Simulation summary

crystal & system & theory & mean net atomic charge (Bader) before modification, surface O that gains 1 added H neighbours [e] & average Bader charge on surface O atoms with 1 added H, after surface modification [e] & mean O–Al back-bond length before modification, for back bonds that stay intact, surface O bonded to 1 of the added H [Å] & average backbond length to Al after the modification for surface O bound to 1 of the added H (intact backbonds only) [Å] \\
\hline
HBr/α-Al2O3(1-102) adsorption system (4.1 molecules nm⁻², initially clean surface) & A = 1.22 nm² per surface cell & r²SCAN+rVV10 & -1.70 & -1.55 & 1.845 & 1.951 \\